{"compound": "cesium thallium indium bromide (Cs₂Tl₃InBr₆)", "space_group": "C2/m", "method": "r2SCAN+rVV10", "occupation n_5p per Cs atom": 6.0, "occupied Cs 5p band center relative to the valence band maximum [eV]": -7.69, "occupation n_6s per Tl atom": 2.0, "occupied Tl 6s band center relative to the valence band maximum [eV]": -3.98, "occupation n_6p per Tl atom": 0.8, "occupation n_5s per In atom": 1.9}
{"compound": "HfCa₃Si₂O₉", "space_group": "P2₁/c", "method": "DFT (r2SCAN)", "mean atoms-in-molecules (AIM) basin volume for Ca [Å^3]": 12.0, "mean atoms-in-molecules (AIM) basin volume for Hf [Å^3]": 10.1, "mean atoms-in-molecules (AIM) basin volume for Si [Å^3]": 2.8, "mean atoms-in-molecules (AIM) basin volume for O [Å^3]": 15.8}
{"compound": "Mg14ZnBi", "space_group": "P-6m2", "method": "DFT (r2SCAN)", "occupation n_3d per Zn atom": 10, "barycentre of the filled part of the Zn 3d band referenced to the Fermi energy [eV]": -7.35, "occupation n_6s per Bi atom": 2.0, "barycentre of the filled part of the Bi 6s band referenced to the Fermi energy [eV]": -11.52, "occupation n_6p per Bi atom": 4.7, "barycentre of the filled part of the Bi 6p band referenced to the Fermi energy [eV]": -3.42}
{"compound": "TaFe2Al5", "space_group": "I4/mmm", "method": "DFT (r2SCAN)", "real part ε_1 of the complex permittivity for 633 nm light": 5.4, "imaginary part of the dielectric constant at a wavelength of 633 nm": 23}
{"compound": "ScRh₄PdGa₂ intermetallic", "space_group": "P4/mmm", "method": "DFT (r2SCAN)", "cell volume per atom [Å3/atom]": 14}
{"compound": "ScFe₄Sn intermetallic", "space_group": "F-43m", "method": "DFT (r2SCAN)", "occupation n_5p per Sn atom": 3.3, "barycentre of the filled part of the Sn 5p band referenced to the Fermi energy [eV]": -3.61}
{"compound": "SrSi7N10", "space_group": "Pc", "method": "DFT (r2SCAN)", "⟨q_Bader⟩(Sr) [e]": 1.65, "⟨q_Bader⟩(Si) [e]": 3.20, "⟨q_Bader⟩(N) [e]": -2.41}
{"compound": "FeSe₂O₅", "space_group": "C2/c", "method": "r2SCAN+U", "⟨q_Bader⟩(Fe) [e]": 1.56, "⟨q_Bader⟩(Se) [e]": 2.08, "⟨q_Bader⟩(O) [e]": -1.15}